DFT results

[DFT (r2SCAN)] V4WRu3 in Pmmm: ΔHf = -0.29 eV atom⁻¹
[DFT (r2SCAN)] V₂CrCo₃ in Cmmm: ΔHf = -0.06 eV atom⁻¹
[DFT (r2SCAN)] Ru₉Zn₇Sb₈ in Fm3̄m: ΔHf = -0.22 eV atom⁻¹
[r2SCAN+rVV10] La₂YSnN in P4/mmm: ΔHf = -1.17 eV atom⁻¹
[DFT (r2SCAN)] Ba₄MgTa₁₀O₃₀ in Imm2: ΔHf = -3.24 eV atom⁻¹
[r2SCAN+U] Na₂GaCrF₈ in Cmmm: ΔHf = -3.00 eV atom⁻¹
[DFT (r2SCAN)] BaPdSbO6 in P312: ΔHf = -1.48 eV atom⁻¹
[DFT (r2SCAN)] Ni4RhPd4 in I4/mmm: ΔHf = 0.03 eV atom⁻¹
[r2SCAN+U] Sr2Mn3(HPO4)2(PO4)2 in P21/c: ΔHf = -2.57 eV atom⁻¹
[r2SCAN+rVV10] LaZr₄Se₈ in R3̄m: ΔHf = -1.72 eV atom⁻¹
[DFT (r2SCAN)] SrCrSeO₆ in C2: ΔHf = -1.84 eV atom⁻¹
[DFT (r2SCAN)] Mg₄Au₅Sn in P4/mmm: ΔHf = -0.48 eV atom⁻¹
[DFT (r2SCAN)] L21 NdCu₂In: ΔHf = -0.33 eV atom⁻¹
[r2SCAN+rVV10] C₁₂H₉Br₂NO₂S in P1̄: ΔHf = -0.10 eV atom⁻¹
[r2SCAN+rVV10] Cs₂RbIrCl₆ in Fm3̄m: ΔHf = -1.74 eV atom⁻¹
[DFT (r2SCAN)] Dy₃NSe₃ in Pnma: ΔHf = -2.15 eV atom⁻¹